{"compound": "gas-phase dissociative ionization e⁻ + Si(NMe2)3(OEt) → Si(NMe2)2(OEt) + NMe2⁺ (rearranged) + 2 e⁻", "method": "B2GP-PLYP-D3(BJ)//ωB97X-D3(BJ)", "remark": "not checked against measurements", "thermochemical threshold energy at 0 K [eV]": 10.00}
{"compound": "ScCl3⁺ + THF + 2 e⁻ channel of gas-phase electron-impact ionization of ScCl3(thf)", "system": "thf: tetrahydrofuran", "method": "r2SCAN-D4//ωB97X-D3(BJ)", "remark": "not checked against measurements", "thermochemical threshold energy at 0 K [eV]": 12.30}
{"compound": "gas-phase dissociative ionization e⁻ + S(OEt)2 → S(OEt)⁺ + OEt + 2 e⁻", "method": "ωB97M-V//ωB97X-D3(BJ)", "remark": "not checked against measurements; a structure keeps a stray imaginary mode", "thermochemical threshold energy at 0 K [eV]": 11.34}
{"compound": "gas-phase dissociative electron attachment e⁻ + AuMe3(PMe3) → AuMe3⁻ + PMe3", "method": "CCSD(T)//ωB97X-D3(BJ)", "remark": "not checked against measurements", "thermochemical threshold energy at 0 K [eV]": 0.61}
{"compound": "gas-phase dissociative electron attachment e⁻ + TeCl(NHtBu) → Te(NHtBu)⁻ + Cl", "method": "ωB97M-V//ωB97X-D3(BJ)", "remark": "not checked against measurements", "thermochemical threshold energy at 0 K [eV]": 1.19}
{"compound": "gas-phase ion-pair formation e⁻ + AlCl2(SMe) → AlCl2⁻ + SMe⁺ (rearranged) + e⁻", "method": "ωB97M-V//ωB97X-D3(BJ)", "remark": "not checked against measurements", "thermochemical threshold energy at 0 K [eV]": 9.26}
{"compound": "gas-phase dissociative ionization e⁻ + CoCp(C2Me2)(CO) → CoCp(CO) + MeC≡CMe⁺ + 2 e⁻", "system": "C2Me2: 2-butyne", "method": "PBE0-D3(BJ)//ωB97X-D3(BJ)", "remark": "not checked against measurements; the double hybrid and the other functionals disagree", "thermochemical threshold energy at 0 K [eV]": 9.91}
{"compound": "gas-phase dissociative ionization e⁻ + LaPhCl2 → LaPhCl + Cl⁺ + 2 e⁻", "method": "CCSD(T)//ωB97X-D3(BJ)", "remark": "not checked against measurements", "thermochemical threshold energy at 0 K [eV]": 18.18}
{"compound": "gas-phase dissociative electron attachment e⁻ + SiPhF2 → SiF2⁻ + Ph", "method": "CCSD(T)//ωB97X-D3(BJ)", "remark": "not checked against measurements", "thermochemical threshold energy at 0 K [eV]": 1.93}
{"compound": "gas-phase dissociative ionization e⁻ + MnCp(CO)(NH3) → Mn(CO)(NH3) + Cp⁺ + 2 e⁻", "method": "B2GP-PLYP-D3(BJ)//ωB97X-D3(BJ)", "remark": "not checked against measurements; a ground state's spin is unsure; spin-contaminated", "thermochemical threshold energy at 0 K [eV]": 11.53}
{"compound": "gas-phase dissociative electron attachment e⁻ + PdCl2(cod) → PdCl(cod)⁻ (rearranged) + Cl", "system": "cod: 1,5-cyclooctadiene", "method": "r2SCAN-D4//ωB97X-D3(BJ)", "remark": "not checked against measurements", "thermochemical threshold energy at 0 K [eV]": 1.30}
{"compound": "the gas-phase ion-pair formation e⁻ + Sc(allyl)3 → Sc(allyl)2⁺ + allyl⁻ + e⁻", "method": "ωB97M-V//ωB97X-D3(BJ)", "remark": "not checked against measurements", "thermochemical threshold energy at 0 K [eV]": 7.75}